{"compound": "a-InZnO (In:Zn = 2:1)", "system": "O atom (bonded to 2 In and 2 Zn; 1.87 Å from the defect) at an O vacancy (charge +2; the missing O was bonded to 1 In and 3 Zn; nearest metals Zn at 2.0 Å, Zn at 2.0 Å, Zn at 2.3 Å, In at 2.7 Å and In at 3.3 Å)", "method": "DFT (r2SCAN)", "remark": "not checked against measurements; a learned potential made the glass; without the cell's charged background, about 0.2 eV higher per unit of positive charge; with the core hole its sign may differ", "initial-state O 1s core-level shift (CLS) from the mean O binding energy in the defect-free film [eV]": 0.38, "initial-state contribution to the O 1s binding energy shift, referenced to the same atom with no defect present [eV]": 0.18}
{"compound": "gaseous C5Me5⁻", "system": "singlet, anion of: pentamethylcyclopentadienyl radical", "method": "ωB97X-D3(BJ)", "net charge on each CH3 group from Hirshfeld population analysis [e]": -0.06, "Hirshfeld charge on each C atom that bears no H [e]": -0.14}
{"compound": "the product complex of the gas-phase ligand exchange Pt(acac)2 + Zn(C2H5)2 → Pt(C2H5)(acac) + Zn(C2H5)(acac)", "system": "singlet; acac: acetylacetonate", "method": "PBE0-D3(BJ)//ωB97X-D3(BJ)", "remark": "not checked against measurements", "ΔH(298 K) relative to separated reactants [kJ/mol]": -117.4}
{"compound": "S site substituted by O2 in free-standing 2D 1T-SnS2", "method": "r2SCAN+rVV10 + spin-orbit coupling", "remark": "such values missed their lab check", "transition level (+2/0) above E_v [eV]": 0.11, "transition level (+2/0) below E_c [eV]": 1.85, "(+2/0) charge transition level relative to the vacuum level [eV]": -7.00}
{"compound": "uncharged aqueous species [Cr(HO2)3(H2O)3]", "system": "octahedral, quartet, ligand bound by 3 O, protonated at O ×3; ligand, in any protonation state: peroxide", "method": "ωB97M-V/SMD//B3LYP-D4 with no outer waters", "highest occupied molecular orbital (HOMO) energy [eV]": -9.459, "LUMO energy (may be a diffuse state) [eV]": 0.639, "solvation energy from a continuum solvent model [kJ/mol]": -213.8, "dipole magnitude [D]": 14.08}
{"compound": "gaseous AlCl2(PH3)", "system": "name: dichloro(phosphine)aluminium", "method": "ωB97M-V without VV10//ωB97X-D3(BJ)", "permanent dipole moment (PDM) [D]": 4.96}
{"compound": "gas-phase dissociative ionization e⁻ + SiMe3(OEt) → SiMe3⁺ + OEt + 2 e⁻", "method": "B2GP-PLYP-D3(BJ)//ωB97X-D3(BJ)", "remark": "not checked against measurements; a structure keeps a stray imaginary mode", "reaction threshold energy from thermochemistry at 0 K [eV]": 11.19}
{"compound": "[WO2(HPO4)(H2PO4)(OH)(H2O)]²⁻ anion in water", "system": "distorted octahedral, singlet, ligand bound by 2 phosphoryl O, protonated at phosphoryl O ×3; ligand, in any protonation state: phosphate", "method": "ωB97M-V/SMD//B3LYP-D4 with no outer waters", "lowest Wiberg bond order from W to the ligand's phosphoryl O": 0.35, "highest Wiberg bond order from W to the ligand's phosphoryl O": 0.59, "lowest W–oxo Wiberg bond index": 1.59, "W–O(oxo) Wiberg bond order (max.)": 1.65, "W–OH Wiberg bond index": 0.77, "WBI for the W–O_water bond": 0.22}
{"compound": "bare C54-phase TiSi2(001)", "system": "surface Ti atom (bonded to H and 8 Si, and to Ge of the adsorbate; level with the adsorbate-free surface's top heavy atom; one of 2 alike) beside intact adsorbed GeH4, adsorbate coverage of 0.64 per nm²", "method": "r2SCAN on r2SCAN+rVV10 geometries", "remark": "the thin slab distorts; the surface is metastable, as it has a lower form; partly dissociated, with a bond stretched by over 18%; at best metastable, as a reacted form is lower", "ground-state QTAIM charge of Ti [e]": 1.30, "Q_Bader of Ti (final state, incl. core-hole charge) [e]": 0.90}
{"compound": "hydrogen interstitial defect in a-In-Ga-O, In/Ga = 1/1", "system": "sample #1, 180 atoms", "method": "HSE06 (relaxed in HSE06) + transition-state theory with r2SCAN prefactors", "remark": "a learned potential made the glass; the activation energy is too high, to judge by measurements; the highest saddle's energy is only estimated", "activation energy E_a for diffusion of the defect with charge +1 between 100 and 400 °C [eV]": 1.43, "Arrhenius pre-exponential of the diffusivity as log10(D_0 in cm²/s), q = +1, T = 100–400 °C": -1.3}
{"compound": "clean Mo(110)", "system": "Cl atom (bonded to Ti, and to Mo of the surface; one of 2 alike) of intact adsorbed TiCl4, adsorbate coverage of 0.89 per nm²", "method": "PBEsol ΔSCF on r2SCAN+rVV10 geometries", "remark": "not checked against measurements; partly dissociated, with a bond stretched by over 18%; at best metastable, as a reacted form is lower", "Cl 2p3/2 core-level shift (CLS) from Cl bound to Ti in gas-phase TiCl4 after conversion to the vacuum scale by adding the adsorbate-free surface's work function [eV]": -2.35}
{"compound": "6-atom Ta cluster on the bare TaC(100) surface", "system": "adsorption only, no surface reaction", "method": "RPBE", "remark": "the same calculation in r2SCAN+rVV10 missed its lab check; a larger cell may hold a lower, longer shape", "energy of the heaped or upright form less the flat-lying form [eV]": 1.13}